Simulation summary

bare W(110), reaction Mo(CO)6 → Mo(CO)5* + CO* at a full inhibitor layer of pyrrole (bound by pyrrole → C4H4N* + ½ H2; 4.7 per nm²), less one molecule per cell,, 1.48 nm² cell
functional: r²SCAN+rVV10
remark: not checked against measurements
reaction energy with the products still adsorbed, referenced to the separated reactants: -1.81 eV